DFT results

Formula; System; Functional; Remark; Result
bare Ir(111) surface; ordered monolayer of the thiol C4H10S (R-SH → RS* + ½ H2, R = butyl); BEEF-vdW on rev-vdW-DF2 geometries; "not checked against measurements; a thicker slab probably binds a little more strongly; a small difference, which magnifies errors"; "ΔE per added molecule (3.93 → 4.49 molecules/nm², ΔE < 0 favorable) -1.1 eV; ΔE per added molecule (4.49 → 5.24 molecules/nm², ΔE < 0 favorable) -1.3 eV"
clean (001) surface of monoclinic WO3; ordered monolayer of the sulfonic acid C10H5F17O3S (R-SO3H → RSO3* + H*, R = 1H,1H,2H,2H-perfluorodecyl, H* on a surface anion); optB88-vdW on rev-vdW-DF2 geometries; "not checked against measurements; a small difference, which magnifies errors; at one density or more, protons moved, so the layer isn't quite the equation's product"; ΔE per added molecule (1.84 → 3.69 molecules/nm², ΔE < 0 favorable) -2.9 eV